a-Al2O3 with a surface OH coverage of 7.2 per nm², reaction MoCl5 → MoCl4* + Cl* at a full inhibitor layer of pivalic acid (bound by tBuCOOH + OH* → C5H9O2* + H2O; 3.6 per nm²), 1.11 nm² supercell, gas pressure 10 Pa by transition-state theory on optB88-vdW//r²SCAN+rVV10 (remark: not checked against measurements; from a constrained structure, not a true saddle; one patch of a glass that a learned potential made; the final products' energy is unknown; the slab has a lower form; with estimated vibrations) → base-10 logarithm of the per-site net rate in s⁻¹ at 250 °C, assuming no competing reactions -33.5, base-10 logarithm of the per-site net rate in s⁻¹ at 400 °C, assuming no competing reactions -26.5, base-10 logarithm of the per-site net rate in s⁻¹ at 550 °C, assuming no competing reactions -22.1
bare Cu(111) surface, reaction MoCl5 → MoCl4* + Cl* at a full inhibitor layer of 3-hexyne (bound by hexyne → C6H9* + ½ H2; 2.7 per nm²), less one molecule per cell,, 1.48 nm² supercell, gas pressure 10 Pa by transition-state theory on rev-vdW-DF2//r²SCAN+rVV10 (remark: not checked against measurements; an unconfirmed saddle; the inhibitors move aside, over an unknown barrier; the product can fall back, so it assumes a further step that takes 1 s; with estimated vibrations) → base-10 logarithm of the per-site net rate in s⁻¹ at 250 °C, assuming no competing reactions -1.0, base-10 logarithm of the per-site net rate in s⁻¹ at 400 °C, assuming no competing reactions -0.7, base-10 logarithm of the per-site net rate in s⁻¹ at 550 °C, assuming no competing reactions -0.5
bare TiN(100), reaction C5H4N* + H2 → pyridine + H* at a full inhibitor layer of pyridine (bound by pyridine → C5H4N* + ½ H2; 4.5 per nm²), 1.78 nm² cell, gas at 10 Pa by transition-state theory on optB88-vdW//r²SCAN+rVV10 (remark: r2SCAN+rVV10 missed its lab check on layers' densities and losses) → base-10 logarithm of the per-site net rate in s⁻¹ at 150 °C, assuming no competing reactions -4.0, base-10 logarithm of the per-site net rate in s⁻¹ at 250 °C, assuming no competing reactions -2.7, base-10 logarithm of the per-site net rate in s⁻¹ at 350 °C, assuming no competing reactions -1.9, base-10 logarithm of the per-site net rate in s⁻¹ at 450 °C, assuming no competing reactions -1.2
bare Mo(110) surface, reaction [C2H5O]* + Ru(tmm)(CO)3 → [C2H5O]Ru(tmm)(CO)2* + CO (Ru(tmm)(CO)3 = tricarbonyl(trimethylenemethane)ruthenium) at a full inhibitor layer of ethanol (bound by EtOH → C2H5O* + ½ H2; 5.9 per nm²), less one molecule per cell,, 1.54 nm² supercell, gas pressure 10 Pa by transition-state theory on optB88-vdW//r²SCAN+rVV10 (remark: not checked against measurements; a lower path may exist; from a constrained structure, not a true saddle; the reference layer relaxed to a lower form; the top may be a constrained point on the way into the layer; with estimated vibrations) → base-10 logarithm of the per-site net rate in s⁻¹ at 150 °C, assuming no competing reactions -8.5, base-10 logarithm of the per-site net rate in s⁻¹ at 250 °C, assuming no competing reactions -7.3, base-10 logarithm of the per-site net rate in s⁻¹ at 350 °C, assuming no competing reactions -6.4
a-SiO2 with a surface OH coverage of 4.1 per nm², reaction O-H* + Ru(C6H6)(chd) → O-Ru(C6H6)(chd·H)* (Ru(C6H6)(chd) = (benzene)(1,3-cyclohexadiene)ruthenium) at a full inhibitor layer of acetic acid (bound by AcOH + OH* → C2H3O2* + H2O; 3.4 per nm²), less one molecule per cell,, 1.45 nm² supercell, gas pressure 10 Pa by transition-state theory on rev-vdW-DF2//r²SCAN+rVV10 (remark: not checked against measurements; a spectator ligand has slipped on or left its metal; an unconfirmed saddle; one patch of a glass that a learned potential made; the product can fall back, so it assumes a further step that takes 1 s; the slab has a lower form; with estimated vibrations) → base-10 logarithm of the per-site net rate in s⁻¹ at 150 °C, assuming no competing reactions -21.6, base-10 logarithm of the per-site net rate in s⁻¹ at 250 °C, assuming no competing reactions -20.4, base-10 logarithm of the per-site net rate in s⁻¹ at 350 °C, assuming no competing reactions -19.6
bare Ru(0001) surface, reaction HfCl4 → HfCl3* + Cl* at a full inhibitor layer of butanoic acid (bound by nPrCOOH → C4H7O2* + ½ H2; 6.3 per nm²), 1.57 nm² supercell, gas pressure 10 Pa by transition-state theory on rev-vdW-DF2//r²SCAN+rVV10 (remark: not checked against measurements; from a constrained structure, not a true saddle; the final products' energy is unknown; the inhibitors move aside, over an unknown barrier; with estimated vibrations) → base-10 logarithm of the per-site net rate in s⁻¹ at 150 °C, assuming no competing reactions -34.5, base-10 logarithm of the per-site net rate in s⁻¹ at 250 °C, assuming no competing reactions -28.0, base-10 logarithm of the per-site net rate in s⁻¹ at 350 °C, assuming no competing reactions -23.6
a-HfO2 with a surface OH coverage of 6.7 per nm², reaction O-H* + Hf(NMe2)4 → O-Hf(NMe2)3* + HNMe2 (Hf(NMe2)4 = tetrakis(dimethylamido)hafnium) at a full inhibitor layer of acetylacetone (enol) (bound by Hacac + OH* → C5H7O2* + H2O; 3.3 per nm²), less one molecule per cell,, 1.19 nm² supercell, gas pressure 10 Pa by transition-state theory on optB88-vdW//r²SCAN+rVV10 (remark: not checked against measurements; a surface atom is drawn up, over an unknown barrier; an unconfirmed saddle; one patch of a glass that a learned potential made; with estimated vibrations) → base-10 logarithm of the per-site net rate in s⁻¹ at 150 °C, assuming no competing reactions -11.3, base-10 logarithm of the per-site net rate in s⁻¹ at 250 °C, assuming no competing reactions -10.4, base-10 logarithm of the per-site net rate in s⁻¹ at 350 °C, assuming no competing reactions -9.8
bare Si0.5Ge0.5(100), with buckled dimers (p(2×2)), reaction SiH4 → SiH3* + H*, 1.22 nm² cell, gas at 10 Pa by transition-state theory on rev-vdW-DF2//r²SCAN+rVV10 (remark: this method missed its lab check on sticking probabilities; a lower path may exist; one random arrangement of the alloy) → base-10 logarithm of the per-site net rate in s⁻¹ at 150 °C, assuming no competing reactions -0.4, base-10 logarithm of the per-site net rate in s⁻¹ at 250 °C, assuming no competing reactions 0.0, base-10 logarithm of the per-site net rate in s⁻¹ at 350 °C, assuming no competing reactions 0.2, base-10 logarithm of the per-site net rate in s⁻¹ at 450 °C, assuming no competing reactions -0.2
OH-terminated wurtzite ZnO(0001) with a bridging hydroxyl density of 5.6 nm⁻², reaction O-H* + Hf(NMe2)4 → O-Hf(NMe2)3* + HNMe2 (Hf(NMe2)4 = tetrakis(dimethylamido)hafnium), 1.08 nm² supercell, gas pressure 10 Pa by transition-state theory on HSE06-D3(BJ)//r²SCAN+rVV10 (remark: r2SCAN+rVV10 missed its lab check on sticking probabilities; crowded by its periodic images; includes a rearrangement of the surface; the polar slab has an unscreened field) → base-10 logarithm of the per-site net rate in s⁻¹ at 150 °C, assuming no competing reactions 4.1, base-10 logarithm of the per-site net rate in s⁻¹ at 250 °C, assuming no competing reactions 4.1, base-10 logarithm of the per-site net rate in s⁻¹ at 350 °C, assuming no competing reactions 4.0, base-10 logarithm of the per-site net rate in s⁻¹ at 450 °C, assuming no competing reactions 4.0
NH2/NH-terminated amorphous Si3N4 (4.3 NH2/nm², 4.3 NH/nm²), reaction [C6H3N3]H* + RuO4 → [C6H3N3]ORuO2(OH)* at a full inhibitor layer of benzotriazole (bound by benzotriazole + NH2* → C6H4N3* + NH3; 3.4 per nm²), less one molecule per cell,, 1.16 nm² supercell, gas pressure 10 Pa by transition-state theory on rev-vdW-DF2//r²SCAN+rVV10 (remark: not checked against measurements; its edge-sharing tetrahedra may be unusually reactive; one patch of a glass that a learned potential made; the slab has a lower form; with estimated vibrations) → base-10 logarithm of the per-site net rate in s⁻¹ at 150 °C, assuming no competing reactions -4.7, base-10 logarithm of the per-site net rate in s⁻¹ at 250 °C, assuming no competing reactions -3.7, base-10 logarithm of the per-site net rate in s⁻¹ at 350 °C, assuming no competing reactions -3.2
amorphous TiO2 with 4.1 OH per nm², reaction O-[C5H13O2Si]* + Hf(NMe2)4 → O-Hf(NMe2)3* + [C5H13O2Si]NMe2 (Hf(NMe2)4 = tetrakis(dimethylamido)hafnium) at a full inhibitor layer of trimethoxy(propyl)silane (bound by Si(nPr)(OMe)3 + H* → SiC5H13O2* + CH4O; 2.0 per nm²), 1.46 nm² cell, gas at 10 Pa by transition-state theory on rev-vdW-DF2//r²SCAN+rVV10 (remark: not checked against measurements; from a constrained structure, not a true saddle; one patch of a glass that a learned potential made; the separated products may be too high; with estimated vibrations) → base-10 logarithm of the per-site net rate in s⁻¹ at 150 °C, assuming no competing reactions -9.8, base-10 logarithm of the per-site net rate in s⁻¹ at 250 °C, assuming no competing reactions -9.1, base-10 logarithm of the per-site net rate in s⁻¹ at 350 °C, assuming no competing reactions -8.6
hydroxylated m-ZrO2(-111) with 4.5 bridging OH/nm², reaction O-H* + Ru(chd)(CO)3 → O-Ru(CO)3(chd·H)* (Ru(chd)(CO)3 = tricarbonyl(1,3-cyclohexadiene)ruthenium), 1.33 nm² supercell, gas pressure 10 Pa by transition-state theory on r²SCAN+rVV10 (remark: this method missed its lab check on sticking probabilities; a lower path may exist; the product can fall back, so it assumes a further step that takes 1 s; with estimated vibrations) → base-10 logarithm of the per-site net rate in s⁻¹ at 150 °C, assuming no competing reactions -18.2, base-10 logarithm of the per-site net rate in s⁻¹ at 250 °C, assuming no competing reactions -15.3, base-10 logarithm of the per-site net rate in s⁻¹ at 350 °C, assuming no competing reactions -13.7, base-10 logarithm of the per-site net rate in s⁻¹ at 450 °C, assuming no competing reactions -13.8